r2SCAN meta-GGA run on tetragonal AlNbPd2 [P4/mmm], at 8 GPa finished: atomic volume = 14.5 A^3/atom
PET-OMAD-S (machine-learned potential) run on monoclinic AsGa2InNSb [Cm] finished: atomic volume = 21.4 A^3/atom